Ni2AuIn (space group P4/mmm), silver replacing gold (Ag_Au), 1 in 8
functional: DFT-LDA
remark: doubtful: it includes the strain energy of another functional's geometry
ΔE_sub: 0.4 eV

BaZn2Sb2 (space group I4/mmm), tellurium replacing antimony (Te_Sb), 1 in 10
functional: GGA-PBEsol
ΔE_sub: -0.4 eV

Mn2Pt9Sn (space group P4/mmm), Ti substituting for Mn, 1 in 4
functional: r2SCAN meta-GGA
ΔE_sub: -1.9 eV

Cu2ZnGeTe4 (space group I-42m), vanadium replacing zinc, 1 in 5
functional: DFT-LDA
remark: doubtful: it includes the strain energy of another functional's geometry
ΔE_sub: 1.7 eV

In7As4Sb3 (space group R3), phosphorus replacing arsenic (P_As) (site 2 of 2), 1 in 8
functional: r2SCAN meta-GGA
ΔE_sub: 0.1 eV

Cd2Hg2Se3Te (space group P3m1), antimony replacing selenium (Sb_Se) (next to 1 Cd and 3 Hg), 1 in 12
functional: r2SCAN meta-GGA
ΔE_sub: 1.5 eV

Hf2S (space group P6_3/mmc), rhenium replacing hafnium (Re_Hf), 1 in 16
functional: r2SCAN meta-GGA
ΔE_sub: 2.0 eV

Mg2NiO4 (space group Imma), gold replacing nickel (Au_Ni), 1 in 8
functional: GGA-PBEsol
ΔE_sub: 2.1 eV

WNi7 (space group P-6m2), palladium replacing nickel (Pd_Ni) (site 3 of 3), 1 in 21
functional: r2SCAN meta-GGA
remark: doubtful: a missing or small moment may come from starting with too little spin, or none
ΔE_sub: 0.2 eV

GaAlAsSb (space group R3m), magnesium replacing gallium (Mg_Ga) (next to 4 As), 1 in 8
functional: SevenNet-l3i5 (machine-learned potential)
ΔE_sub: -0.5 eV

YPt2Ge (space group Pnma), indium replacing germanium (In_Ge), 1 in 8
functional: HSE06 hybrid DFT
ΔE_sub: 0.8 eV

MoRu3Al2 (space group P4/mmm), nickel replacing aluminum (Ni_Al), 1 in 8
functional: GGA-PBEsol
remark: doubtful
ΔE_sub: 2.2 eV

In7As5Sb2 (space group I-4m2), Pb substituting for In (site 4 of 4), 1 in 14
functional: rev-vdW-DF2
remark: doubtful: it includes the strain energy of another functional's geometry
ΔE_sub: 0.9 eV

Mo3S3I (space group R-3), tellurium replacing iodine (Te_I), 1 in 4
functional: r²SCAN-L
remark: doubtful: it includes the strain energy of another functional's geometry
ΔE_sub: 0.7 eV

Sc2GeTe4 (space group C2/m), aluminum replacing germanium (Al_Ge), 1 in 5
functional: DFT-LDA
ΔE_sub: -0.5 eV

ZrNbCN (space group Pmm2), selenium replacing nitrogen (Se_N) (next to 4 Nb and 2 Zr), 1 in 8
functional: r²SCAN+rVV10
ΔE_sub: 3.1 eV

SrGa2Al6 (space group P4/mmm), nickel replacing aluminum (Ni_Al) (site 2 of 3), 1 in 24
functional: WC
remark: doubtful: it includes the strain energy of another functional's geometry
ΔE_sub: -0.6 eV

Ga4NP3 (space group R3m), Si substituting for P (site 2 of 3), 1 in 12
functional: DFT-LDA
remark: doubtful: it includes the strain energy of another functional's geometry
ΔE_sub: 1.7 eV

CsPbBr3 (space group Cmcm), selenium replacing bromine (Se_Br) (4-fold site), 1 in 18
functional: r2SCAN meta-GGA
remark: doubtful
ΔE_sub: 2.5 eV

Sr2SiS4 (space group P2_1/m), selenium replacing sulfur (Se_S) (site 2 of 3), 1 in 16
functional: GGA-PBEsol
ΔE_sub: 0.4 eV

Ag3PS4 (space group Pmn2_1), bismuth replacing silver (Bi_Ag) (site 1 of 2), 1 in 12
functional: GGA-PBEsol
ΔE_sub: 0.6 eV

laitakarite (Bi4Se3) (space group R-3m), indium replacing bismuth (In_Bi) (6-fold site), 1 in 16
functional: DFT-LDA
ΔE_sub: -0.2 eV

Sc3InAl3N7 (space group Cm), lead replacing scandium (Pb_Sc) (site 3 of 3), 1 in 9
functional: GGA-PBEsol
ΔE_sub: 7.7 eV

orthorhombic AgAlO2, selenium replacing silver (Se_Ag), 1 in 8
functional: HSE06 hybrid DFT
remark: doubtful: it includes the strain energy of another functional's geometry
ΔE_sub: 2.1 eV